| formula | symmetry | method | bulk modulus [GPa] |
|---|---|---|---|
| PrOCl | #129 | PET-OMat-S (machine-learned potential) | 73 |